Computed values

Crystal, Method, E_onset (α = 10 μm⁻¹) [eV], 589 nm reflectivity [%], Refractive index n (λ = 589 nm), Optical extinction coefficient at a wavelength of 589 nm, Refractive index n (λ = 193 nm), Optical extinction coefficient at a wavelength of 193 nm, expt.
rh-In2O3, DFT-HSE06, 3.868, 11.58, 2.032, 0.000, 2.172, 0.478, In2O3 (Ia-3): refractive index 1.95 (at 1250 nm)